Computed values

| Formula | Case | Functional | Intrinsic atomic orbital (IAO) charge of the Hf atom [e] | Mean intrinsic atomic orbital charge per catecholate ligand [e] | Mean IAO fragment charge per hydroxido ligand [e] | Most positive IAO partial charge among the hydrogen atoms [e] |
|---|---|---|---|---|---|---|
| [Hf(C6H4O2)2(OH)2]²⁻(aq) | distorted octahedral, singlet, ligand bound by 4 phenolic O; ligand, in any protonation state: catecholate | ωB97M-V/SMD//B3LYP-D4 with no outer waters | 1.67 | -1.30 | -0.54 | 0.386 |